DFT results

Q: What does PBEsol on r2SCAN geometries give for interstitial Be (Be_i) diffusion in molybdenum nitride MoN [Pnma] (axes b < c < a) (remark: not checked against measurements; the perfect host can distort, which makes this less sure)?
A: The barrier to migration parallel to the (100) plane is 3.12 eV, the upper bound on the 3D migration barrier is 3.83 eV and the highest saddle-point energy along the Be diffusion path relative to bulk Be is 5.12 eV.

Q: What does r2SCAN meta-GGA give for vacancy-assisted diffusion of substitutional Re on Ta sites in theta-TaN (path: the lowest for long-range travel within one plane) (remark: not checked against measurements)?
A: The migration energy barrier is 3.71 eV.

Task: estimate the r2SCAN meta-GGA result for vacancy-mediated migration of Pt in Ti3SiC2 [P63/mmc] (on Si's site, paired with a vacancy of Si) (remark: not checked against measurements; activation energies built on it missed their lab check).
Answer: barrier to migration parallel to the (001) plane 0.62 eV and E_saddle,max (solute hops) − E_min (solute–vacancy pair) 0.20 eV

Q: What does r2SCAN meta-GGA give for vacancy-mediated migration of Sb in hafnium carbide HfC [Fm-3m] (on C's site, paired with a vacancy of C) (remark: not checked against measurements; activation energies built on it missed their lab check)?
A: The 3D migration barrier is 4.03 eV and the E_saddle,max (solute hops) − E_min (solute–vacancy pair) is 3.50 eV.

Q: What does r2SCAN meta-GGA give for vacancy-mediated migration of Ir in intermetallic RuAl [Pm-3m] (on Al's site, paired with a vacancy of Al) (remark: not checked against measurements; an upper bound; activation energies built on it missed their lab check)?
A: The 3D migration barrier is 4.00 eV and the E_saddle,max (solute hops) − E_min (solute–vacancy pair) is 1.97 eV.

Task: estimate the r2SCAN meta-GGA result for Os migration by the vacancy mechanism in RhSi [Pnma] (on Rh's site, paired with a vacancy of Rh, axes b < a < c) (remark: not checked against measurements; activation energies built on it missed their lab check).
Answer: migration energy along [010] 3.32 eV, upper estimate of the hopping barrier for two-dimensional migration within the (001) plane 3.45 eV, upper bound on the 3D migration barrier 4.28 eV and E_saddle,max (solute hops) − E_min (solute–vacancy pair) 3.32 eV

Q: What does r2SCAN meta-GGA give for diffusion of the pair of substitutional Ti and a vacancy on Al sites along the Σ5 (310)[001] symmetric tilt grain boundary in CsCl-type IrAl (remark: not checked against measurements)?
A: The migration barrier along [001] is 2.30 eV, the migration barrier along [1-30] is 4.57 eV, the excess migration barrier over bulk for the easiest direction is -1.38 eV and the migration barrier in the easiest direction minus the bulk's, plus the segregation energy is -1.71 eV.

Task: estimate the RPBE on r2SCAN geometries result for vacancy-mediated migration of Ir in vanadium nitride VN [P-6m2] (on V's site, paired with a vacancy of V) (remark: not checked against measurements; activation energies built on it missed their lab check).
Answer: migration energy along [001] 2.87 eV, upper bound on the 3D migration barrier 3.02 eV and E_saddle,max (solute hops) − E_min (solute–vacancy pair) 0.66 eV

Task: estimate the DFT (PBEsol) result for diffusion of the Al vacancy along the coincidence interface of RuAl(110) with N-terminated TiN(111) (matched at 13:21 surface cells, rotated by 11.3°, TiN strained by 1.7% and -1.2%) (remark: the same calculation in r2SCAN missed its lab check; an idealized interface; not relaxed in its magnetic state).
Answer: migration barrier along [001] 2.83 eV, migration barrier along [1-10] 2.83 eV, excess migration barrier over bulk for the easiest direction 0.15 eV and migration barrier in the easiest direction minus the bulk's, plus the segregation energy -1.61 eV

Task: estimate the RPBE on r2SCAN geometries result for vacancy-mediated migration of In in titanium silicide Ti5Si3 [P63/mcm] (on Ti's site, paired with a vacancy of Ti) (remark: not checked against measurements; an upper bound; activation energies built on it missed their lab check).
Answer: migration energy along [001] 2.50 eV, upper bound on the 3D migration barrier 3.46 eV and E_saddle,max (solute hops) − E_min (solute–vacancy pair) 0.92 eV

Task: estimate the r2SCAN meta-GGA result for interstitial Ga (Ga_i) diffusion in titanium aluminum nitride TiAlN2 [I41/amd] (an ordered alloy) (remark: not checked against measurements; a lower, disordered structure isn't counted).
Answer: migration energy along [001] 0.81 eV, 3D migration barrier 0.84 eV and highest saddle-point energy along the Ga diffusion path relative to bulk Ga 12.01 eV

Q: What does rev-vdW-DF2 give for diffusion of the interstitial C in bulk tetragonal MoSi2 (remark: the same calculation in r2SCAN missed its lab check)?
A: The activation energy for migration is 0.38 eV.

Q: What does r2SCAN meta-GGA give for diffusion of the pair of substitutional Ni and a vacancy on Si sites in bulk C11b WSi2 (remark: not checked against measurements)?
A: The activation energy for migration is 0.53 eV.

Q: What does PBEsol on r2SCAN geometries give for interstitial Sb (Sb_i) diffusion in tantalum boride TaB2 [P6/mmm] (remark: not checked against measurements)?
A: The barrier to migration parallel to the (001) plane is 1.95 eV, the upper bound on the 3D migration barrier is 4.45 eV and the highest saddle-point energy along the Sb diffusion path relative to bulk Sb is 16.33 eV.

Q: What does r2SCAN meta-GGA give for diffusion of the pair of substitutional Ta and a vacancy on Al sites along the (211) twin boundary in θ-CuAl2 (remark: not checked against measurements; a lower path may exist)?
A: The migration barrier along [01-1] is 1.44 eV, the E_m (in-plane, ⊥ [01-1]) is 1.44 eV, the excess migration barrier over bulk for the easiest direction is -0.22 eV and the migration barrier in the easiest direction minus the bulk's, plus the segregation energy is -0.57 eV.